Computed values

HSE06 gives Hf4IrAu (No. 123) (+1% uniaxial strain along [001]) (remark: without LO-TO splitting) a highest zone-center phonon of 185 cm-1.
PET-OMat-S (machine-learned potential) gives CrMoSi3C5 (No. 160) (remark: without LO-TO splitting) a highest zone-center phonon of 790 cm-1.
r2SCAN gives Cs2LiCdF6 (I4/mmm) (remark: without LO-TO splitting) a highest zone-center phonon of 343 cm-1.
rVV10 predicts that AsS2 (No. 12) (remark: without LO-TO splitting) has a highest zone-center phonon of 448 cm-1.
When unstrained AlP (zincblende, F-43m) is measured, the zone-centre TO phonon is 54.5 meV, or 440 cm⁻¹. r2SCAN gives zincblende AlP (-3% biaxial strain in the (111) plane) (remark: without LO-TO splitting) a highest zone-center phonon of 465 cm-1.
PET-MAD-S 1.6 (machine-learned potential) gives K2Cu2SeTe (No. 187) (remark: without LO-TO splitting) a highest zone-center phonon of 214 cm-1.
PBEsol gives NaCd2InSe3S (No. 8) (on the lattice of NaCd2GaSe3S) (remark: without LO-TO splitting) a highest zone-center phonon of 325 cm-1.
EAM (force field) predicts that TaCuCo4 (F-43m) (remark: without LO-TO splitting) has a highest zone-center phonon of 457 cm-1.
r2SCAN gives PdIn2 (Fm-3m) (remark: without LO-TO splitting) a highest zone-center phonon of 151 cm-1.
PBEsol gives KGaH (R-3m) (remark: without LO-TO splitting) a highest zone-center phonon of 1264 cm-1.
r2SCAN predicts that Hf2Zr2O (No. 164) (remark: without LO-TO splitting) has a highest zone-center phonon of 425 cm-1.
PBEsol gives Zr4AgGa (No. 97) (-2.4% uniaxial strain along [100]) (remark: without LO-TO splitting) a highest zone-center phonon of 259 cm-1.
r2SCAN gives FrPdH (Cmcm) (remark: without LO-TO splitting) a highest zone-center phonon of 1484 cm-1.
PET-MAD-S 1.6 (machine-learned potential) gives Cs2RbAsF6 (Fm-3m) (+1.6% uniaxial strain along [110], other dimensions held) (remark: without LO-TO splitting) a highest zone-center phonon of 454 cm-1.
PBEsol gives PdAu2Zn (No. 119) (remark: without LO-TO splitting) a highest zone-center phonon of 177 cm-1.
HISS gives Nb3Rh (Fm-3m) (remark: without LO-TO splitting) a highest zone-center phonon of 246 cm-1.
r2SCAN predicts that Sc3TiBi2P2 (No. 156) (remark: without LO-TO splitting) has a highest zone-center phonon of 343 cm-1.
PET-OMat-S (machine-learned potential) predicts that D022-MgAl3 (remark: without LO-TO splitting) has a highest zone-center phonon of 292 cm-1.
PBEsol0 predicts that Rb3BAs2 (No. 15) (at 4.5 GPa) (remark: without LO-TO splitting) has a highest zone-center phonon of 1062 cm-1.
PBEsol gives Li2MgTiSe4 (No. 10) (on the lattice of Li2MgZrSe4) (remark: without LO-TO splitting) a highest zone-center phonon of 299 cm-1.
MACE-MPA-0 (machine-learned potential) gives SrPbZnO2ICl (No. 8) (remark: without LO-TO splitting) a highest zone-center phonon of 629 cm-1.
r2SCAN gives Ca2MoO5 (C2) (at 9 GPa) (remark: without LO-TO splitting) a highest zone-center phonon of 837 cm-1.
PBEsol gives PdNi2Sn4 (R-3m) (at 12 GPa) (remark: without LO-TO splitting) a highest zone-center phonon of 262 cm-1.
r2SCAN predicts that Ag2MgSnCl6 (R3) (remark: without LO-TO splitting) has a highest zone-center phonon of 249 cm-1.
CHGNet 0.3.0+D3(BJ) (machine-learned potential) gives ordered Mg0.5Cd0.5S (No. 156) (-1% uniaxial strain along [1-100]) (remark: without LO-TO splitting) a highest zone-center phonon of 277 cm-1.
r2SCAN gives Rh4Sn3Pb5 (No. 215) (+1.2% uniaxial strain along [110]) (remark: without LO-TO splitting) a highest zone-center phonon of 154 cm-1.
PBEsol predicts that Cs2ZnF5 (No. 123) (+1% biaxial strain in the (001) plane) (remark: without LO-TO splitting) has a highest zone-center phonon of 449 cm-1.
r2SCAN predicts that Mg2Pd2Zn (No. 71) (remark: without LO-TO splitting) has a highest zone-center phonon of 298 cm-1.
Measurements on YNbO4 (M fergusonite (monoclinic), C2/c) find a highest zone-centre phonon of 832 cm⁻¹ (Raman-active modes only, Raman spectroscopy). PET-OMat-S+D3(BJ) (machine-learned potential) predicts that YNbO4 (No. 12) (remark: without LO-TO splitting) has a highest zone-center phonon of 838 cm-1.
rVV10 predicts that PbGe5P6 (No. 8) (remark: without LO-TO splitting) has a highest zone-center phonon of 346 cm-1.
r2SCAN predicts that RbLiZnF6 (No. 149) (remark: without LO-TO splitting) has a highest zone-center phonon of 489 cm-1.
PBEsol predicts that TaNbAsP (No. 7) (remark: without LO-TO splitting) has a highest zone-center phonon of 381 cm-1.